First-principles data

transition-state theory on HSE06-D3(BJ)//r2SCAN+rVV10 run on clean Si0.5Ge0.5(001)-2×1, strained to the lattice of Si (−2.0%), reaction SiH2Cl2(g) → SiHCl2* + H* (dissociative adsorption; SiHCl2 goes to the Si atom and H to the Ge atom) at the two atoms of one dimer (bare Si and bare Ge), 2.36 nm² cell (remark: r2SCAN+rVV10 missed its lab check on barriers; one random arrangement of the alloy) finished: base-10 logarithm of the per-site rate (s⁻¹, per free site) of barrier crossing from the gas at 1 Torr and 400 °C = 1.8, base-10 logarithm of the per-site rate (s⁻¹, per free site) of barrier crossing from the gas at 1 Torr and 600 °C = 1.7, base-10 logarithm of the per-site rate (s⁻¹, per free site) of barrier crossing from the gas at 1 Torr and 800 °C = 1.7, base-10 logarithm of the per-site rate (s⁻¹, per free site) of barrier crossing from the gas at 1 Torr and 1000 °C = 1.8, base-10 logarithm of the rate constant (s⁻¹) at 400 °C, with the adsorbed state as the initial state = 8.6, base-10 logarithm of the rate constant (s⁻¹) at 600 °C, with the adsorbed state as the initial state = 9.4
transition-state theory on HSE06-D3(BJ)//r2SCAN+rVV10 run on a-SiO₂, surface OH number density = 4.1 per nm², etch step (*O)3Si(OH) + HCl(g) → (*O)3SiCl + H2O(g) (HCl replacing OH), four-coordinate silicon site, initial bond distances to oxygen 1.59, 1.61, 1.64 and 1.65 Å, 1.45 nm² cell (remark: r2SCAN+rVV10 missed its lab check on barriers; a lower path may exist; one patch of a glass that a learned potential made; one site of one small amorphous model; the surface is metastable, as it has a lower form) finished: log10 of the rate per empty site in s⁻¹ for gas-phase reactant at 1 Torr crossing the barrier at 25 °C = -15.0, log10 of the rate per empty site in s⁻¹ for gas-phase reactant at 1 Torr crossing the barrier at 250 °C = -7.5, log10 of the rate per empty site in s⁻¹ for gas-phase reactant at 1 Torr crossing the barrier at 600 °C = -3.4, base-10 logarithm of the forward rate constant in s⁻¹ at 25 °C, with the adsorbed state as the initial state = -12.7, base-10 logarithm of the forward rate constant in s⁻¹ at 250 °C, with the adsorbed state as the initial state = -1.9, base-10 logarithm of the forward rate constant in s⁻¹ at 600 °C, with the adsorbed state as the initial state = 3.9